DFT-LDA run on monoclinic AlGa2P2Sb (Cm, monoclinic), +1% (100) biaxial strain finished: strain energy Es = 2.281 meV per atom, avg. in-plane stress (+ = tension) = 1.609 GPa
SCAN+rVV10 run on tetragonal Mg5InGa (P4/mmm, tetragonal) (remark: doubtful: the k-mesh, or the interpolation on it, may be too coarse) finished: average DOS within approximately ±0.2 eV of the Fermi level = 0.308 states/eV per atom
rev-vdW-DF2 run on monoclinic Ir3Si2 (C2/m, monoclinic) finished: average DOS within approximately ±0.4 eV of the Fermi level = 0.232 states/eV per atom
TASK run on tetragonal Mg2LaNbO6 (I4/m, tetragonal) finished: calculated electronic band gap = 3.74 eV
HISS run on zinc-blende ZnSe finished: calculated electronic band gap = 2.86 eV; vs measured: band gap = 2.7 eV (p-type)
rVV10 run on GeSeS (P2/m) finished: average DOS within approximately ±0.2 eV of the Fermi level = 0.205 states/eV per atom, Voigt–Reuss–Hill shear modulus = 18.30 GPa, modulus of elasticity (Hill average) = 47.39 GPa, VRH Poisson's ratio = 0.295
HSE06 hybrid DFT run on cubic TiCu7 (Fm-3m, cubic), using the TiIr7 cell parameters finished: calculated electronic band gap = 0.00 eV
r2SCAN meta-GGA run on trigonal ordered SnSi1.5Ge0.5C2 (P3m1, trigonal) finished: lowest optical phonon frequency at Γ (imaginary shown as negative) = 72.85 cm-1
r²SCAN+D3(BJ) run on WMoS3Se (P3m1) finished: V/N = 18.5 Å³ per atom
DFT-LDA run on cubic TiTaNb2 (Fm-3m, cubic) finished: bulk elastic modulus = 177 GPa
HSE06 hybrid DFT run on rhombohedral Pb3Sn2S3Se2 (R3m, rhombohedral) finished: heat of formation = -0.49 eV per atom
DFT (PBEsol) run on trigonal CaCr2As2 (P-3m1, trigonal) (remark: not the ground state) finished: average DOS within approximately ±0.2 eV of the Fermi level = 0.756 states/eV per atom, degree of spin polarisation around EF = -5.67 %, Voigt–Reuss–Hill shear modulus = 34.29 GPa, modulus of elasticity (Hill average) = 85.73 GPa, single-crystal elastic constant C11 = 90.86 GPa, single-crystal elastic constant C12 = 34.37 GPa
PET-OMAD-S (machine-learned potential) run on InGa2Sb3 (P63mc) finished: bulk elastic modulus = 45 GPa
r2SCAN meta-GGA run on rhombohedral CuCNSe (R3m, rhombohedral) finished: D_calc = 3.579 g cm⁻³, mean NN distance = 1.511 Å, unit cell dimension a = 4.014 Å, unit-cell edge length c = 16.81 Å, Se-site bond distance averaged over the first neighbor shell = 1.823 Å
HSE06 hybrid DFT run on orthorhombic Cs2AuCl (Cmcm, orthorhombic), +1.2% (001) biaxial strain finished: unit cell dimension a = 5.090 Å, unit cell dimension b = 27.85 Å, unit-cell edge length c = 4.992 Å, D_calc = 4.677 g cm⁻³, mean NN distance = 3.382 Å, shortest bond length from Cs to its first coordination sphere = 3.485 Å
r2SCAN meta-GGA run on orthorhombic ordered In0.75Al0.25Sb (Pmm2, orthorhombic) finished: calculated electronic band gap = 0.47 eV
r2SCAN meta-GGA run on trigonal Ta2CB (P-3m1, trigonal) finished: average DOS within approximately ±0.2 eV of the Fermi level = 0.440 states/eV per atom
DFT (PBEsol) run on Cr10MnCu (C2/m) (remark: doubtful: the cells may be in different spin or electronic states, so their differences needn't come from the stated change) finished: maximum zone-centre vibrational frequency of the computational cell = 367.8 cm-1
HSE06 hybrid DFT run on trigonal Li3ScAs2 (P-3m1, trigonal), using the Li3GdAs2 cell parameters finished: calculated minimum vertical band gap = 1.466 eV
r2SCAN meta-GGA run on tetragonal Ti2Li (I4/mmm, tetragonal), using the Ti2Ag cell parameters finished: average DOS within approximately ±0.2 eV of the Fermi level = 0.641 states/eV per atom, average electron speed at the Fermi level = 3.435 10⁵ m/s
r2SCAN meta-GGA run on tetragonal ZrGa2Al3 (P-4m2, tetragonal) finished: D_calc = 4.789 g cm⁻³, mean NN distance = 2.629 Å, unit cell dimension a = 4.029 Å, unit-cell edge length c = 6.655 Å, mean bond length between the Zr site and its 12 nearest neighbours = 2.875 Å
HISS run on orthorhombic TaMoSi (Fmmm, orthorhombic) finished: average DOS within approximately ±0.2 eV of the Fermi level = 0.544 states/eV per atom
HISS run on rhombohedral TiNbC (R-3m, rhombohedral) finished: V/N = 13.4 Å³ per atom
SevenNet-0 (machine-learned potential) run on monoclinic Sr2ZrSnO6 (Pm, monoclinic) finished: bulk elastic modulus = 59 GPa
rMS-RPBEl run on orthorhombic CuSiSO2 (Pmc21, orthorhombic), pressure: 4 GPa finished: average DOS within approximately ±0.2 eV of the Fermi level = 0.294 states/eV per atom, degree of spin polarisation around EF = -71.15 %
r2SCAN meta-GGA run on monoclinic Na2Hf2O5 (C2/m, monoclinic) (remark: without LO-TO splitting) finished: highest optical phonon frequency at Γ = 815 cm-1
r2SCAN meta-GGA run on orthorhombic TaAu2Ga (Cmmm, orthorhombic) finished: V/N = 17.1 Å³ per atom
HSE06 hybrid DFT run on ScGeTe (P4/nmm) finished: calculated electronic band gap = 0.00 eV
HSE06 hybrid DFT run on IrPd3Cu4 (P4/mmm), on the lattice of IrPd3Zn4 finished: calculated electronic band gap = 0.00 eV
r2SCAN meta-GGA run on orthorhombic Na2HgBr3Cl (Amm2, orthorhombic) (remark: doubtful) finished: hole conductivity effective mass (directional harmonic mean) = 1.457 m0
evGW0@r²SCAN run on Ag2In2SeS3 (C2) finished: calculated minimum vertical band gap = 1.182 eV
SevenNet-l3i5+D3(BJ) (machine-learned potential) run on AcCuSO6 (P312) finished: Voigt–Reuss–Hill shear modulus = 42.40 GPa, modulus of elasticity (Hill average) = 115.4 GPa, single-crystal elastic constant C11 = 215.8 GPa, single-crystal elastic constant C12 = 125.2 GPa, single-crystal elastic constant C13 = 91.71 GPa, single-crystal elastic constant C33 = 205.1 GPa